Calculated properties

r2SCAN+rVV10 run on Tl2Sb3AsO12 in P312, no. 149, (0001) surface plane finished: surface energy per unit area = 0.18 J m-2
G0W0@r2SCAN run on ordered Cd0.5Zn0.5Te in I-42d, no. 122 finished: G0W0 Fermi surface complexity factor for holes = 1.5, G₀W₀ quasiparticle hole mass in the direction of smallest mass = 0.48 m₀, maximum directional hole effective mass (G₀W₀) = 0.49 m₀, assured hole complexity factor (G0W0) = 1.5, assured G0W0 hole DOS effective mass = 0.62 m₀
r2SCAN+rVV10 run on Co2CrRh3S8 in R-3m finished: volume = 16.8 Å3/atom
r²SCAN run on ZnSc8Hf4Zr2N15 in C2/m finished: enthalpy of formation = -1.99 eV/atom
GGA-PBEsol run on NiZnAl4 in R-3m, (10-14) surface, no spin finished: surface energy per unit area = 1.28 J m-2
r²SCAN run on KBa3Hf2Nb2O12 in P-4m2 finished: rms Fermi velocity = 4.07 10⁵ m/s, plasma frequency ω_p along a = 2.51 eV, plasma frequency ω_p along b = 2.51 eV, ħω_p,c = 2.47 eV
r²SCAN run on Mg2GaNbO6 in R3, no. 146 finished: rigidity modulus = 81 GPa, elastic modulus = 209 GPa
HSE run on Be2PtS3 in P-4m2, no. 115, temperature: 300 finished: component of the lattice thermal conductivity tensor along c at 300 K (DFT-HSE06, BTE) = 15.80 W/m-K
r²SCAN run on Ag3SbS4 in Pmn21, no. 31 finished: enthalpy of formation = -0.18 eV/atom
r2SCAN+rVV10 run on anti-K2NiF4-type K4OBr2 finished: magnetic moment per atom = 0.00 Bohr magnetons per atom
r²SCAN run on Y3O in R-3c finished: magnetic moment per atom = 0.00 Bohr magnetons per atom
r²SCAN run on K2Al4SnTe8 in C2, no. 5 finished: crystal density = 4.42 g cm⁻³, formation energy ΔE_cp relative to the most competing phases = 34 meV atom⁻¹, cohesive energy (E_coh) = 3.21 eV/atom
r2SCAN+rVV10 run on InSbS3 in R3m, no. 160 finished: crystal density = 4.74 g cm⁻³, formation energy ΔE_cp relative to the most competing phases = 54 meV atom⁻¹, cohesive energy (E_coh) = 3.42 eV/atom
r²SCAN run on Li3Cu2Zn4 in P-3m1, no. 164, (01-13) surface plane finished: surface energy per unit area = 1.07 J m-2
r2SCAN+U run on ZrNb2V2O6 in Cmcm, no. 63 finished: crystal density = 6.34 g cm⁻³
r²SCAN run on Cd2GeSiP4 in I-4, no. 82 finished: rigidity modulus = 41 GPa, elastic modulus = 104 GPa
r2SCAN+rVV10 run on SbNOF6 in P1, no. 1 finished: enthalpy of formation = -1.92 eV/atom
r²SCAN run on Co2Ni13 in P-1, no. 2, (03-1) surface plane finished: work function φ = 4.92 eV
r2SCAN+rVV10 run on Cs2PtTe4Se12 in P-4b2, no. 117 finished: bulk elastic modulus = 17 GPa
r²SCAN run on LaGaSnO5 in Pbam, no. 55, (110) surface plane finished: surface energy per unit area = 1.31 J m-2
HSE06 with spin-orbit coupling where it matters, over all directions run on Li2CaSnS4 in I-42m, no. 121 finished: average electron effective mass = 0.55 m₀
r2SCAN+rVV10 run on ZnCo2S3 in I-4m2, no. 119 finished: maximum local magnetic moment = 2.20 μB, J_s = 0.00 T, energy gain of the FM state over the most stable alternative spin configuration = -178 meV per magnetic atom
r2SCAN+U run on rhombohedral perovskite lanthanum chromite finished: magnetic moment per atom = 0.00 Bohr magnetons per atom
GGA-PBEsol run on ReRhSi3 in Pbcn finished: volume = 14.0 Å3/atom
r²SCAN run on DyPaNi2B8 in Imm2, no. 44 finished: enthalpy of formation = -0.64 eV/atom
r²SCAN run on LaAlN2 in P3121, no. 152 finished: hydrostatic piezoelectric coefficient d_h = 0.0 pC/N, max. piezoelectric shear coefficient d_shear = 9.9 pC/N, max. thickness-shear k² = 4.5 %
the RPA on the rivals' mixture (on r2SCAN's orbitals) run on NaSn2N2 in R-3m finished: energy relative to the competing phase assemblage in the random-phase approximation = 82 meV atom⁻¹
r2SCAN+rVV10 run on CsCl-type LaIn finished: crystal density = 6.92 g cm⁻³, formation energy ΔE_cp relative to the most competing phases = 21 meV atom⁻¹, cohesive energy (E_coh) = 4.08 eV/atom, density of states at the Fermi level = 0.41 per eV per atom
r²SCAN run on Au2Be in I4/mmm, no. 139, (107) surface plane finished: work function φ = 5.05 eV
r²SCAN run on BaTiO(BO3)F in P1, no. 1 finished: bulk elastic modulus = 67 GPa
r²SCAN run on La9BiP6S2 in P-3m1, no. 164, (01-16) surface plane finished: work function φ = 3.02 eV
r²SCAN run on PbTiS3 in Pnma, no. 62 finished: magnetic moment per atom = 0.00 Bohr magnetons per atom